Computed values

Within DD-PBE0 on HSE06 geometries, the La<sub>Zr</sub>-C<sub>O</sub> complex in monoclinic zirconia (0 charge state, spin-1/2, at the O site with 4 Zr neighbors at an average distance of 2.21 Å, near-C1 symmetry) is found to have a total net spin on carbon atoms of 0.58 electrons, a total net spin on lanthanum atoms of 0.03 electrons, a total net spin on oxygen atoms of 0.31 electrons and a total net spin on zirconium atoms of 0.09 electrons.

Within HSE06, C on O's site next to F on O's site in HfZrO4 (Pc) (polar orthorhombic phase, Hf and Zr in alternate (001) planes, charge -2, spin 1/2, on the O site with 1 Hf and 2 Zr at a mean 2.11 Å and the O site with 2 Hf and 2 Zr at a mean 2.19 Å, about C1 symmetry) is found to have a total net spin on carbon atoms of 0.00 electrons, a total net spin on fluorine atoms of 0.02 electrons, a total net spin on hafnium atoms of 0.12 electrons, a total net spin on oxygen atoms of 0.29 electrons and a total net spin on zirconium atoms of 0.57 electrons.

Zr<sub>C</sub> in diamond (carbon) (q = -1, S = 1/2, near-D2d symmetry) was studied in HSE06, where its total net spin on carbon atoms equals 0.51 electrons and its total net spin on zirconium atoms equals 0.49 electrons.

Within HSE06, a vacant silicon site paired with a vanadium-for-silicon substitution in 4H-silicon carbide (4H polytype, q = -1, S = 1, h and k sites of the Si sublattice, near-Cs symmetry) is found to have a total net spin on carbon atoms of 2.02 electrons, a total net spin on silicon atoms of 0.09 electrons and a total net spin on vanadium atoms of -0.12 electrons.

Within r2SCAN on HSE06 geometries, the S<sub>O</sub>-C<sub>O</sub> complex in monoclinic gallium oxide (q = +1, S = 1/2, 3-fold and 3-fold coordinated O sites with mean Ga–O distances of 1.91 and 1.91 Å, approximate C1 symmetry) (remark: this charge is never the stable one) is found to have a total net spin on carbon atoms of 0.65 electrons, a total net spin on gallium atoms of 0.08 electrons, a total net spin on oxygen atoms of 0.16 electrons and a total net spin on sulfur atoms of 0.11 electrons.

Within DD-PBE0 on HSE06 geometries, the La<sub>Hf</sub>-C<sub>O</sub> complex in polar orthorhombic hafnium oxide (Pca2<sub>1</sub>) (0 charge state, spin-1/2, at the O site with 4 Hf neighbors at an average distance of 2.18 Å, near-C1 symmetry) (remark: the electron may be partly the host's own) is found to have a total net spin on carbon atoms of 0.59 electrons, a total net spin on hafnium atoms of 0.10 electrons, a total net spin on lanthanum atoms of 0.02 electrons and a total net spin on oxygen atoms of 0.28 electrons.